{"compound": "MgCu2HfTe4", "space_group": "I-42m", "system": "-3% biaxial strain in the (001) plane", "method": "r2SCAN", "volume [Å³/atom]": 29.2}
{"compound": "Hg3MgTe4", "space_group": "No. 215", "method": "PBEsol", "volume [Å³/atom]": 34.2}